ThVN$_2$ (Pnma) by r2SCAN → net magnetic moment 0.00 μB per atom
CsTa2Se4 (P-6m2) by r2SCAN → shear modulus 24 GPa, Young's modulus 62 GPa